Compound  Space group  System  Functional  Remark  Result
rhodium metal  Fm-3m, no. 225  Al substituting for Rh at the (111) coherent twin boundary  r2SCAN  not checked against measurements  ΔE_seg (site adjacent to the fault plane, nearest position, negative = segregation favored) -0.068 eV; ΔE_seg (most favorable site near the fault, negative = segregation favored) -0.084 eV
gallium nitride  P6_3mc, no. 186  substitutional O on the N site at the (0001) extrinsic stacking fault, net charge +1 e  PBEsol on r²SCAN geometries  not checked against measurements  dopant segregation energy at the site closest to the fault plane, taken from the side of the polar fault with the lower dopant energy, negative values meaning segregation is favored 0.178 eV; minimum segregation energy over sites near the planar fault, for the side of the polar fault on which the defect has the lower energy, negative if bound to the fault 0.011 eV
nickel monoaluminide  Pm-3m, no. 221  substitutional Pt on the Al sublattice at an anti-phase boundary on (112), displacement vector 1/2[11-1]  PBEsol on r²SCAN geometries  not checked against measurements; may be too low, as whole planes slid  ΔE_seg (site adjacent to the fault plane, nearest position, negative = segregation favored) -0.708 eV
zinc selenide  F-43m, no. 216  interstitial copper at a coherent (111) twin boundary, rotational twin, charge state +1  PBEsol on r²SCAN geometries  not checked against measurements  minimum segregation energy over sites in the planar fault, for the side of the polar fault on which the defect has the lower energy, negative if bound to the fault -0.001 eV; minimum segregation energy over sites near the planar fault, for the side of the polar fault on which the defect has the lower energy, negative if bound to the fault -0.004 eV
osmium  P6_3/mmc, no. 194  C_i at the I2 fault lying in the (0001) plane  RPBE on r²SCAN geometries  not checked against measurements  E_seg at the most favorable fault site, negative for attraction to the fault -1.827 eV
AlAs  F-43m  interstitial H at the intrinsic stacking fault on (111), charge +1  PBEsol on r²SCAN geometries  not checked against measurements  minimum segregation energy over sites in the planar fault, for the side of the polar fault on which the defect has the lower energy, negative if bound to the fault -0.044 eV
platinum  Fm-3m, no. 225  Nb_Pt at the (111) intrinsic stacking fault  PBEsol on r²SCAN geometries  not checked against measurements  ΔE_seg (site adjacent to the fault plane, nearest position, negative = segregation favored) -0.100 eV
gold  Fm-3m, no. 225  calcium on the gold sublattice at the γ_us configuration for (111) slip by 1/6[11-2]  r2SCAN  not checked against measurements  ΔE_seg (site adjacent to the fault plane, nearest position, negative = segregation favored) -0.083 eV; change in fault energy per 1% of sites, estimated for a dilute random solid solution -1.9 mJ/m²
tungsten  Im-3m, no. 229  cadmium on the tungsten sublattice at the γ_us configuration for (110) slip by 1/2[1-11]  RPBE on r²SCAN geometries  not checked against measurements; the reference site may not be converged  ΔE_seg (site adjacent to the fault plane, nearest position, negative = segregation favored) -0.862 eV
ruthenium  P6_3/mmc, no. 194  Mo substituting for Ru at the (10-12) coherent twin boundary  PBEsol on r²SCAN geometries  not checked against measurements  segregation energy at the smaller site in the fault plane (negative = bound) 0.024 eV; ΔE_seg (most favorable site near the fault, negative = segregation favored) -0.287 eV
gallium antimonide  F-43m, no. 216  substitutional Si on the Ga sublattice at an anti-phase boundary on (110), net charge +1 e  PBEsol on rescaled r²SCAN geometries (VASP)  not checked against measurements  ΔE_seg (site adjacent to the fault plane, nearest position, negative = segregation favored) -0.173 eV
silicon carbide  F-43m, no. 216  substitutional Tl on the Si site at the (111) extrinsic stacking fault, net charge -1 e  r2SCAN  not checked against measurements  dopant segregation energy at the site closest to the fault plane, taken from the side of the polar fault with the lower dopant energy, negative values meaning segregation is favored 0.133 eV; minimum segregation energy over sites near the planar fault, for the side of the polar fault on which the defect has the lower energy, negative if bound to the fault -0.023 eV
zirconium  P6_3/mmc, no. 194  Nb solute atom at an Zr lattice site near the I2 SF on (0001)  r2SCAN  not checked against measurements  ΔE_seg (site adjacent to the fault plane, nearest position, negative = segregation favored) -0.132 eV
aluminum antimonide  F-43m, no. 216  P_Sb at the (111) intrinsic stacking fault, net charge 0 e  HSE06 on r²SCAN geometries (VASP)  not checked against measurements  ΔE_seg (site adjacent to the fault plane, nearest position, negative = segregation favored) 0.017 eV; ΔE_seg (most favorable site near the fault, negative = segregation favored) 0.005 eV
substitutional S on the Si site 3.1 Å below the Ni-terminated δ-Ni2Si(100) surface  -  c > a > b cell setting  BEEF-vdW on rescaled rev-vdW-DF2 geometries  the same calculation in rev-vdW-DF2 missed its lab check on pure metals  energy of segregation from the corresponding site 3.5 Å deep to this site (negative if favorable) -0.07 eV
Mg in place of one Si atom 1.5 Å below the Si-terminated IrSi(011) surface  -  axes b < a < c  BEEF-vdW on rescaled rev-vdW-DF2 geometries  the same calculation in rev-vdW-DF2 missed its lab check on pure metals; reference state: a whole plane shifted sideways, so it may depend on the slab's size  energy of segregation from the corresponding site 4.5 Å deep to this site (negative if favorable) 0.01 eV
Mo  Im-3m  Os on Mo's site at the top of the slip by 1/2[11-1] on (112)  r2SCAN  not checked against measurements  ΔE_seg (site adjacent to the fault plane, nearest position, negative = segregation favored) -0.583 eV
gallium phosphide  F-43m, no. 216  substitutional Sc on the Ga sublattice at an anti-phase boundary on (110), with an in-plane translation away from the ideal structure, q = 0  HSE06 on r²SCAN geometries (VASP)  not checked against measurements; the reference site may not be converged  ΔE_seg (site adjacent to the fault plane, nearest position, negative = segregation favored) 0.793 eV; ΔE_seg (most favorable site near the fault, negative = segregation favored) -0.165 eV
gallium arsenide  F-43m, no. 216  substitutional Fe on the Ga sublattice at an anti-phase boundary on (110), with an in-plane translation away from the ideal structure, q = 0  r2SCAN  not checked against measurements; an electronic state is unsure; a structure wasn't relaxed in its final electronic state  ΔE_seg (site adjacent to the fault plane, nearest position, negative = segregation favored) 0.189 eV; ΔE_seg (most favorable site near the fault, negative = segregation favored) -0.072 eV
iridium  Fm-3m, no. 225  tellurium on the iridium sublattice at the γ_us configuration for (111) slip by 1/6[11-2]  RPBE on r²SCAN geometries  not checked against measurements  ΔE_seg (site adjacent to the fault plane, nearest position, negative = segregation favored) -0.499 eV
silicon  Fd-3m, no. 227  In substituting for Si at the (111) coherent twin boundary, q = 0, including its carrier, as in heavily doped material  HSE06 on r²SCAN geometries (VASP)  not checked against measurements; the cell has little or no gap  ΔE_seg (site adjacent to the fault plane, nearest position, negative = segregation favored) -0.108 eV
niobium  Im-3m, no. 229  molybdenum on the niobium sublattice at the γ_us configuration for (110) slip by 1/2[1-11]  RPBE on r²SCAN geometries  not checked against measurements  ΔE_seg (site adjacent to the fault plane, nearest position, negative = segregation favored) 0.191 eV; ΔE_seg (most favorable site near the fault, negative = segregation favored) -0.003 eV
zinc oxide  P6_3mc, no. 186  Co_Zn at the (10-10) IDB* inversion domain boundary, net charge 0 e  PBEsol on r²SCAN geometries  not checked against measurements  ΔE_seg (site adjacent to the fault plane, nearest position, negative = segregation favored) -0.021 eV
tungsten disilicide  I4/mmm, no. 139  Si vacancy at the (110) stacking fault, displacement vector 1/4[1-11]  r2SCAN  not checked against measurements  ΔE_seg (site adjacent to the fault plane, nearest position, negative = segregation favored) -0.777 eV